Task: estimate the DFT-PBEsol result for rubidium aluminate in #122.
Answer: elastic Debye temperature 373.4 K

Q: What does DFT-PBEsol give for Br₂Li₄NNa in #166?
A: The elastic Debye temperature is 351.9 K.

Q: What does MACE-MPA-0 (machine-learned potential) give for Nb4Te5S in Cm?
A: The elastic Debye temperature is 217.6 K.

Q: What does PET-MAD-S 1.6+D3(BJ) (machine-learned potential) give for In2TeS in Pmn21?
A: The elastic Debye temperature is 195.1 K.

Q: What does DFT-PBEsol give for ScGe3 in Cmcm?
A: The elastic Debye temperature is 396.7 K.

Q: What does PET-OMat-S (machine-learned potential) give for Cd₃CoO₄ in #221 (remark: not the ground state)?
A: The elastic Debye temperature is 351.4 K.

Task: estimate the MACE-MPA-0 (machine-learned potential) result for BiOS₂Sb in #36.
Answer: elastic Debye temperature 177.0 K

Task: estimate the PET-OMat-S (machine-learned potential) result for Ba₃Bi₂SSr in #71.
Answer: elastic Debye temperature 159.2 K

Q: What does DFT-PBEsol give for AuCu₅Pt₆ in #71?
A: The elastic Debye temperature is 267.6 K.

Task: estimate the SG4 result for Na2ScSbS4 in P2/m.
Answer: elastic Debye temperature 368.2 K

Task: estimate the PET-OMat-S (machine-learned potential) result for Ni₃RuSi₂ in #26.
Answer: elastic Debye temperature 432.2 K

Task: estimate the DFT-PBEsol result for AsAuTe in #14.
Answer: elastic Debye temperature 168.4 K

Task: estimate the SevenNet-0 (machine-learned potential) result for La6Ga2BC in Cm.
Answer: elastic Debye temperature 137.6 K

Task: estimate the SevenNet-l3i5 (machine-learned potential) result for CrPdAgAu in Pmmm.
Answer: elastic Debye temperature 235.1 K

Q: What does MACE-MPA-0 (machine-learned potential) give for Ru2TaVO8 in Imm2?
A: The elastic Debye temperature is 499.8 K.

Q: What does EAM (force field) give for AuPt₃ in #221?
A: The elastic Debye temperature is 203.9 K.